Computed values

Compound, Space group, Case, Method, Remark, Result
Sc2SeS, R-3m, -, LDA, -, calculated band gap 0.00 eV
rhombohedral CsTlBr2, R-3m, -, PBEsol, -, mean electron effective mass 0.43 electron masses
cubic ScZrMn4, F-43m, -, HSE06, doubtful, bulk modulus 71 GPa
IrPd7, Fm-3m, -, optB86b-vdW, -, calculated band gap 0.00 eV
zincblende beryllium oxide, -, +1% biaxial strain in the (110) plane, PBEsol, -, "energy relative to the unstrained cell 1.817 meV/atom; mean in-plane stress, positive in tension 5.068 GPa"
LaLuScAg3, I4/mmm, -, HISS, -, calculated band gap 0.00 eV
hexagonal CuZnAs, P6_3mc, -, PBEsol, -, lowest optical phonon at the zone centre (negative if imaginary) 29.98 cm⁻¹
GeSi5N8, F-43m, +0.8% uniaxial strain along [111], HSE06, -, "calculated smallest direct gap 4.847 eV; energy relative to the unstrained cell 1.250 meV/atom; uniaxial stress, positive in tension 5.917 GPa"